DFT results

TiNi on InGaAs2(110) | r2SCAN | interfacial energy σ 0.24 J/m^2
MgO(100) [Fm-3m] covered by NbFeSb(100) [F-43m] | r2SCAN+rVV10 | ideal work of separation 1.13 J/m^2 | minimum distance across the interface d_min 1.92 Å | interface dipole barrier 0.84 eV
BaTe(100) [Fm-3m]/ZnSiO3(110) [C2/c] heterostructure | r2SCAN+rVV10 with HSE06 band edges | valence band offset of the film with respect to the substrate 2.70 eV | conduction band offset of the film with respect to the substrate -0.81 eV
Ga(010) on TaSi2(10−11) (C40 structure) | r2SCAN+rVV10 | ideal work of separation 2.32 J/m^2 | effective work of adhesion min(W_sep, 2γ_metal) 2.32 J/m^2 | equilibrium interfacial distance d0 1.34 Å
ZnAl2O4(100) [Fd-3m] covered by TmTl(100) [Pm-3m] | r2SCAN+rVV10 (remark: this method failed a lab check: work of separation) | ideal work of separation 4.52 J/m^2
Ga(010)/1L-InSe junction | r2SCAN+rVV10 with HSE06 band edges (remark: this method failed a lab check: a barrier's change between two contacts, against spectra) | Ec − EF at the interface 0.28 eV | EF − Ev at the interface 2.132 eV
CaF2(111) [Fm-3m] covered by TiW(111) [Fd-3m] [bcc (111)] | r2SCAN+rVV10 (remark: this method failed a lab check: work of separation) | ideal work of separation 0.89 J/m^2
Ag(001)/BaO-terminated BaTiO3(001) | r2SCAN+rVV10 with HSE06 band edges | Ec − EF at the interface 2.12 eV